DFT results

Hf9InSn2 in P4/mmm / r²SCAN / orbital-resolved DOS at EF for Hf 5d (eV⁻¹ per Hf atom): 0.58 / orbital-resolved DOS at EF for In 5s (eV⁻¹ per In atom): 0.011 / orbital-resolved DOS at EF for In 5p (eV⁻¹ per In atom): 0.29 / orbital-resolved DOS at EF for Sn 5s (eV⁻¹ per Sn atom): 0.010 / orbital-resolved DOS at EF for Sn 5p (eV⁻¹ per Sn atom): 0.23
Cs2CaCdCl6 in Fm-3m / r2SCAN+rVV10 shifted to the HSE06 gap / refractive index n (λ → ∞): 1.71 / high-frequency dielectric constant: 2.93 / index of refraction n for 589 nm light: 1.74 / reciprocal dispersive power: 44 / direct-transition absorption onset at α = 1 × 10⁴ cm⁻¹: 5.90 eV / theoretical absorption onset relative to the band gap: 0.28 eV
ZnAl2VO6 in C2/c / r2SCAN+U / conduction-band effective mass: 5.10 m0
Sc3Te in Cmcm / r²SCAN / ρλ along the worst axis: 59.9 ×10⁻¹⁶ Ω m² / charge-current spin polarization Pj: 22 %
CaRuIn5 in P4/mmm / r²SCAN / abs. cross section per particle volume (small sphere in water, 400–700 nm): 13 μm²/μm³ / abs. cross section per particle volume (small sphere in water, 700–1350 nm): 4.6 μm²/μm³
Mg7Ir2Au2 in P-1 / r²SCAN / mean atomic volume: 18.2 Å^3/atom
BaCu4TiO(PO4)4 in P42_12 / r²SCAN / conduction-band effective mass: 9.50 m0
C15H10ClNOS2 in P-1 / HSE / theoretical smallest direct gap: 3.44 eV / theoretical band gap including spin-orbit coupling: 3.39 eV
HfRhZn in Cmcm / r²SCAN (remark: metallic, and in good metals electrons carry most of the heat) / B/G: 2.41 / vl: 4.71 km/s / shear wave velocity: 2.43 km/s / average acoustic velocity: 2.72 km/s / Debye temp.: 319 K / κph,min: 0.82 W/m·K
LaY2Pd in Cmcm / r²SCAN / T_MFA: 132 K / paramagnetic Curie temperature θp: 130 K
TlAuCl2F2 in C2/c / r2SCAN+rVV10 / effective mass of holes at an angle of 5° to [10−1]: 0.93 m0 / effective mass of holes in the b direction: 1.7 m0 / effective mass of holes at an angle of 17° to [101]: 3.8 m0
Sr2Pa2O5Se2 in I4/mmm / r²SCAN / avg. Bader charge (Sr): 1.55 e / avg. Bader charge (Pa): 2.89 e / avg. Bader charge (O): -1.26 e / avg. Bader charge (Se): -1.28 e
Fe3Pd6Au in P2_1/m / r²SCAN / magnetic moment per atom: 1.19 μ_B/atom
NbV8W3 in P3m1 / r²SCAN / avg. Bader vol. (Nb): 15.4 Å^3 / avg. Bader vol. (V): 11.9 Å^3 / avg. Bader vol. (W): 20.4 Å^3
Ba2Pd4GaSn3 in P-4m2 / r²SCAN / electron occupation of the 4p subshell per gallium atom: 2.1 / occupied Ga 4p band centre relative to EF: -2.58 eV / electron occupation of the 5s subshell per tin atom: 1.5 / occupied Sn 5s band centre relative to EF: -7.39 eV / electron occupation of the 5p subshell per tin atom: 2.9 / occupied Sn 5p band centre relative to EF: -2.54 eV
RaFeIO6 in P312 / r²SCAN / I–O nearest-neighbor distance: 1.89 Å / Fe–O nearest-neighbor distance: 2.03 Å / Ra–O nearest-neighbor distance: 2.77 Å
RbNaTiS3 in Cmcm / r2SCAN+rVV10 / avg. Bader charge (Rb): 0.84 e / avg. Bader charge (Na): 0.85 e / avg. Bader charge (Ti): 1.84 e / avg. Bader charge (S): -1.18 e
NaLi2LaAs2 in P-3m1 / r²SCAN / conduction-band effective mass: 0.54 m0
MgRhIr2B in P4/mmm, recoil-free γ-ray resonance absorption by iridium-193 / r²SCAN / isomer shift (IS) at the Ir site relative to Ir metal: -0.41 mm/s
Zr5ZnSn3 in P6_3/mcm / r²SCAN / real part of the dielectric constant at a wavelength of 633 nm: 5.5 / ε2 at 633 nm: 17
Y12Cu6Bi in Im-3 / r²SCAN / Y-site Vzz: -5.34 ×10²¹ V/m² / (Vxx − Vyy)/Vzz at the Y site: 0.52 / Cu-site Vzz: 5.60 ×10²¹ V/m² / (Vxx − Vyy)/Vzz at the Cu site: 0.78 / magnitude of the Cu quadrupole coupling constant: 29.8 MHz / highest pure quadrupole resonance frequency of copper: 16.3 MHz
Sn4SI6 in C2/m / r2SCAN+rVV10 / avg. Bader vol. (Sn): 25.4 Å^3 / avg. Bader vol. (S): 25.8 Å^3 / avg. Bader vol. (I): 44.5 Å^3
FeTiNbO6 in P4_2nm / r2SCAN+U / mean Fe spin magnetic moment including the spin polarization it induces: 5 μB
TlBa2NpF8 in I-4m2 / r²SCAN / formation enthalpy: -3.78 eV per atom